First-principles data

crystal  space group  case  functional  density of states within about 0.2 eV of the Fermi level [states/eV per atom]
Sc₄Sb₃Se  Cmmm  +1% (001) biaxial strain  LAK  0.297